RPBE//rev-vdW-DF2 run on reaction SiH4* → SiH3* + H* on Ni-terminated δ-Ni2Si(100) (axes b < a < c) precovered with 1.9 (EtCp) per nm², slab area 1.57 × 10⁻¹⁴ cm² per cell (remark: the top lies below the separated reactants or products) finished: reverse activation barrier from the separately adsorbed products = -0.36 eV, energy of the transition state relative to the gas-phase reactant = -0.48 eV